DFT results

When V4CrFe (C2/m) is calculated with r²SCAN, the ρλ figure of merit along the worst transport axis is 17.9 ×10⁻¹⁶ Ω m².
When Ag3Au4 (I4/mmm) is calculated with r²SCAN, the ρλ figure of merit along the worst transport axis is 10.6 ×10⁻¹⁶ Ω m².
We ran r²SCAN on CsPd2Hg (R-3m) and found that its ρλ figure of merit along the worst transport axis is 138 ×10⁻¹⁶ Ω m².
We ran r²SCAN on Y2PdPt3In2 (P3m1) and found that its ρλ figure of merit along the worst transport axis is 19.4 ×10⁻¹⁶ Ω m².
We ran r²SCAN on LaPtIn2 (Cmcm) and found that its ρλ figure of merit along the worst transport axis is 21.9 ×10⁻¹⁶ Ω m².
When Hf2MoCr3 (R-3m) is calculated with r²SCAN, the ρλ figure of merit along the worst transport axis is 26.0 ×10⁻¹⁶ Ω m².
We ran r²SCAN on Y3Pt4In7 (C2/m) and found that its ρλ figure of merit along the worst transport axis is 44.9 ×10⁻¹⁶ Ω m².
We ran r²SCAN on Mn3Al2Si3 (P-1) and found that its ρλ figure of merit along the worst transport axis is 83.9 ×10⁻¹⁶ Ω m².
We ran r²SCAN on Y2RuSi (P21/m) and found that its ρλ figure of merit along the worst transport axis is 38.8 ×10⁻¹⁶ Ω m².
When ordered ZrFeRhGa0.5Al0.5 (P-4m2) is calculated with r²SCAN, the ρλ figure of merit along the worst transport axis is 25.6 ×10⁻¹⁶ Ω m².
When Sr2GaGe (Amm2) is calculated with r²SCAN, the ρλ figure of merit along the worst transport axis is 231 ×10⁻¹⁶ Ω m².
We ran r²SCAN on Ti4MoN4 (I4/m) and found that its ρλ figure of merit along the worst transport axis is 33.6 ×10⁻¹⁶ Ω m².